First-principles data

crystal, system, method, remark, stable charge state at the Si VBM [e], stable charge state with the Fermi level at the conduction band minimum of Si [e]
In on Si's site near the interface of SiO2 on Si(001) (model 3), at a depth of 3.4 Å in the Si from interface 1, hybrid DFT (HSE06), one site in one model; shallow levels aren't counted, 0.00, -1